| Formula | Symmetry | System | Functional | Remark | Binding energy (positive if they attract) [eV] |
|---|---|---|---|---|---|
| Ru (ruthenium metal) | P63/mmc | interstitial B paired with interstitial C, 96-site cell, d(B–C) = 3.51 Å, 1 host neighbor in common, CN(B–Ru) = 6, CN(C–Ru) = 6 | PBEsol on rescaled r2SCAN geometries | not checked against measurements; may not be converged with the cell's size | -0.080 |
| Cu (copper) | Fm-3m | substitutional-interstitial V-O pair (V on the Cu site), 108-site supercell, pair separation 1.80 Å, 4 common host neighbors, O coordinated by 5 Cu | RPBE on rescaled r2SCAN geometries | not checked against measurements | 1.065 |